Within hybrid DFT (HSE06), the HfAu₂Al (101̄0) surface in P6₃/mmc, hexagonal (3.8 Å thick) (remark: doubtful: it includes the strain energy of another functional's geometry) is found to have a surface energy σ of 1.8 J/m2.
Within hybrid DFT (HSE06), the Cu3Au-type PtNi₃ (111) surface (8.3 Å thick) (remark: doubtful: it includes the strain energy of another functional's geometry) is found to have a surface energy σ of 1.0 J/m2.
Within DFT (r2SCAN), the CaNi₂SiAs (100) surface in I4mm, tetragonal (6.0 Å thick) is found to have a surface energy σ of 1.3 J/m2.
Within DFT (r2SCAN), the RhAl₆Ge₂ (101̄0) surface in P6̄2m, hexagonal (11.6 Å thick) is found to have a surface energy σ of 0.7 J/m2.
the TiV₂Ir (110) surface in F4̄3m, cubic (6.4 Å thick) was studied in hybrid DFT (HSE06) (remark: doubtful: it includes the strain energy of another functional's geometry), where its surface energy σ equals 2.9 J/m2.
Within DFT (r2SCAN), the VNbO₄ (001) surface in P2/c, monoclinic (5.0 Å thick) is found to have a surface energy σ of 1.3 J/m2.
the FePt₄Ni₃ (100) surface in I4/mmm, tetragonal (7.6 Å thick) was studied in DFT (r2SCAN), where its surface energy σ equals 2.3 J/m2.
the MgSO₄ (100) surface in I4₁/amd, tetragonal (9.9 Å thick) was studied in LAK (remark: doubtful: it includes the strain energy of another functional's geometry), where its surface energy σ equals 0.4 J/m2.